Formula; Case; Functional; Remark; Mean distance from B to 4 Ge neighbours (for the defect's B) [Å]; Net spin moment [μB]
zincblende SiGe; B substitutional on Si neighboring a Si vacancy, ordered alloy, q = 0, point group Cs; DFT (r2SCAN); "the cell may be too small; may depend on the cell's size and k-points"; 2.142; 1